Task: estimate the r2SCAN+rVV10 on rescaled r2SCAN geometries result for one argon atom captured by a single vacancy in cubic Al in Fm-3m, no. 225 (argon with 12 Al in its first coordination shell) (remark: not checked against measurements; the small cell strains the interstitial, raising its energy).
Answer: binding energy of interstitial Ar to the vacancy (positive if they attract, without zero-point energy) 3.85 eV and binding energy of interstitial Ar to the vacancy (positive if they attract, with zero-point energy from r2SCAN) 3.85 eV

Q: What does DFT-r2SCAN give for Ar bound to the Ti vacancy in tetragonal Ti2N in P42/mnm, no. 136 (Ar coordinated by 4 N and 5 Ti) (remark: not checked against measurements)?
A: The binding energy of interstitial Ar to the vacancy (positive if they attract, without zero-point energy) is 3.69 eV and the binding energy of interstitial Ar to the vacancy (positive if they attract, with zero-point energy) is 3.69 eV.

Q: What does DFT-r2SCAN give for Ar bound to the Au vacancy in cubic AuAl2 in Fm-3m, no. 225 (argon with 8 Al in its first coordination shell) (remark: not checked against measurements)?
A: The binding energy of interstitial Ar to the vacancy (positive if they attract, without zero-point energy) is 2.52 eV and the binding energy of interstitial Ar to the vacancy (positive if they attract, with zero-point energy) is 2.53 eV.

Task: estimate the RPBE on rescaled r2SCAN geometries result for Ar bound to the C vacancy in hexagonal WC in P-6m2, no. 187 (Ar coordinated by 6 W and 8 C) (remark: not checked against measurements; the small cell strains the interstitial, raising its energy).
Answer: binding energy of interstitial Ar to the vacancy (positive if they attract, without zero-point energy) 7.26 eV and binding energy of interstitial Ar to the vacancy (positive if they attract, with zero-point energy from r2SCAN) 7.26 eV